| Crystal | Symmetry | System | Theory | Result |
|---|---|---|---|---|
| orthorhombic intermetallic TiW | No. 67 | (010) slab, 6.8 Å film | TASK | density of states within about 0.2 eV of the Fermi energy 1.534 states/eV per atom |
| trigonal TlCdInBr6 (thallium cadmium indium bromide) | No. 149 | (11-20) slab, 3.5 Å film | HSE06 hybrid DFT | calculated band gap 4.6 eV |
| tetragonal ScRh2NiB (scandium rhodium nickel boride) | No. 123 | Co_Rh defect, 1 in 12 | HSE06 hybrid DFT | density of states within about 0.4 eV of the Fermi energy 0.063 states/eV per atom |
| monoclinic In2AlPSb2 | No. 8 | Mg_Al defect (next to 2 P and 2 Sb), 1 in 6 | r2SCAN meta-GGA | ΔE_sub -0.2 eV |
| Cs2CdAsH | P21/m | (010) surface, 4.5 Å film | r2SCAN meta-GGA | electron affinity 1.3 eV |
| tetragonal intermetallic VPt9Pd2 | No. 123 | - | DFT (PBEsol) | density of states within about 0.4 eV of the Fermi energy 1.298 states/eV per atom |
| tetragonal intermetallic CaCo4Sn6 | No. 121 | (001) slab, 13.9 Å film | r2SCAN meta-GGA | density of states within about 0.2 eV of the Fermi energy 0.559 states/eV per atom |
| Ca2SiTe4 | Cmmm | - | PBEsol+D3(BJ) | density of states within about 0.4 eV of the Fermi energy 0.313 states/eV per atom |
| monoclinic intermetallic CoPd2 | No. 12 | (100) slab, 4.8 Å film | DFT (PBEsol) | density of states within about 0.2 eV of the Fermi energy 1.054 states/eV per atom; spin polarisation in the vicinity of the Fermi level -61.47 %; largest local magnetic moment (spin contribution) 2.083 Bohr magnetons |
| orthorhombic MgRh2Si (magnesium rhodium silicide) | No. 63 | (001) slab, 14.0 Å film | PET-OMat-S (machine-learned potential) | γ_surf 1.7 J m-2 |
| orthorhombic Mg2CdS2Se | No. 36 | Be_Mg defect, 1 in 12 | SevenNet-l3i5 (machine-learned potential) | ΔE_sub 1.1 eV |
| intermetallic AuCu5 | - | (10-10)-oriented film, about 12 Å thick ({11-20} on the underlying hexagonal axes), with Ag for the outermost Cu | HSE06 hybrid DFT | work function 4.1 eV |
| trigonal Nb2CuCS2 | No. 156 | (11-20) slab, 5.0 Å film | HSEsol | calculated band gap 0.0 eV |
| tetragonal intermetallic CoAuSn4 | No. 123 | - | r2SCAN+rVV10 | volume per atom 22 Å³/atom |
| triclinic MgCdHg2Se4 (magnesium cadmium mercury selenide) | No. 2 | - | DFT (PBEsol) | electron effective mass m* 0.38 m₀ |
| orthorhombic Ba3PbV2O8 (barium lead vanadium oxide) | No. 38 | - | PBEsol+DMFT | maximum dynamically screened moment of a d shell in the paramagnetic state 0.985 Bohr magnetons; largest instantaneous d-electron local moment 1.596 Bohr magnetons |